Calculated properties

4H-SiC, Ge incorporated on the C sublattice (Ge_C), polytype 4H, site C_h, q = +1, unpaired electrons: 1, N_def = 1E20 cm^-3, carrier scattering excluded, direction-averaged by PBEsol (partly with r2SCAN force constants) + T-matrix and Boltzmann transport (remark: the same calculation in r2SCAN missed its lab check on dopants that give free carriers; the defect's scattering is probably a little low; leaves out scattering by the defect's spin or reorientation; rough, as its electronic state depends on the k-points; sensitive to a small gap between the defect's levels) -> phonon thermal conductivity at 200 K 221 W/m-K, phonon thermal conductivity at 400 K 107 W/m-K, phonon thermal conductivity at 600 K 75.6 W/m-K